Computed values

compound & system & theory & remark & isotropic HFCC for ¹³C [MHz] & dipolar part of the ¹³C hyperfine interaction, (A∥ − A$_{iso}$)/2 [MHz] & integrated spin magnetization in the atom's Voronoi volume [electrons] \\
\hline
cubic diamond (C) & point defect Y$_\text{C}$, charge +2, spin 3/2, about C3v symmetry, nucleus: C with 3 C at 1.50 Å and 1 Y at 2.05 Å, 3.13 Å from the atom with the most spin & DD-PBE0 on HSE06 geometries & the ground state is unsure & 2.94 & 4.34 & 0.106 \\
zinc-blende SiC & Al$_\text{Si}$-V$_\text{C}$ pair, 3C polytype, charge 0, spin 1/2, about Cs symmetry, nucleus: C with 4 Si at 1.88 to 1.90 Å, 1.9 Å from the atom with the most spin & DD-PBE0 on HSE06 geometries & - & 14.2 & 2.17 & 0.022 \\